First-principles data

fluorinated bixbyite In2O3(111) bearing 3.4 F per nm² in bridging sites, recoil ejection of F from the surface, kick 25° from the outward normal at a random open azimuth to the F atom, which has 2 F-In bonds to the surface and is outermost, 1.78 nm² cell at 0 K, one trajectory after a recoil of 6.572 eV | r²SCAN molecular dynamics | upward displacement of the F atom at 7.82 fs 0.57 angstrom | upward displacement of the F atom at 15.06 fs 1.04 angstrom | upward displacement of the F atom at 24.56 fs 1.55 angstrom | upward displacement of the F atom at 35.47 fs 2.03 angstrom | upward displacement of the F atom at 49.54 fs 2.55 angstrom | upward displacement of the F atom at 64.84 fs 3.03 angstrom
initially bare TiN(100), then modified (N replaced by 3 F: 2.8 per nm²), recoil ejection of F from the surface, kick along the outward normal to the F atom, which has 4 F-Ti bonds to the surface and lies 2.13 Å below the highest atom, 0.71 nm² cell at 0 K, one trajectory after a recoil of 7.93 eV | r²SCAN molecular dynamics (remark: the fragment may still share charge with the slab where its flight was stopped) | upward displacement of the F atom at 6.05 fs 0.54 angstrom | upward displacement of the F atom at 12.34 fs 1.08 angstrom | upward displacement of the F atom at 17.98 fs 1.52 angstrom | upward displacement of the F atom at 25.53 fs 2.05 angstrom | upward displacement of the F atom at 34.14 fs 2.57 angstrom | upward displacement of the F atom at 43.79 fs 3.08 angstrom
fluorinated α-Al2O3(0001) with 5.1 singly coordinated and 5.1 bridging F per nm², recoil ejection of F from the surface, kick along the outward normal to the F atom, which has 3 F-Al bonds to the surface and lies 2.33 Å below the highest atom, 1.37 nm² cell at 0 K, one trajectory after a recoil of 14.99 eV | r²SCAN molecular dynamics | upward displacement of the F atom at 4.41 fs 0.54 angstrom | upward displacement of the F atom at 9.07 fs 1.07 angstrom | upward displacement of the F atom at 13.39 fs 1.52 angstrom | upward displacement of the F atom at 19.45 fs 2.03 angstrom | upward displacement of the F atom at 26.44 fs 2.52 angstrom | upward displacement of the F atom at 35.99 fs 3.06 angstrom